Calculated properties

## Si-terminated hexagonal MoSi2(10-11) with adsorbed PF3
rev-vdW-DF2 results
remark: this method missed its lab check on binding energies
harmonic Gibbs free energy of adsorption at 10 Pa and 200 °C: 0.23 eV
harmonic Gibbs free energy of adsorption at 10 Pa and 300 °C: 0.49 eV
harmonic Gibbs free energy of adsorption at 10 Pa and 400 °C: 0.74 eV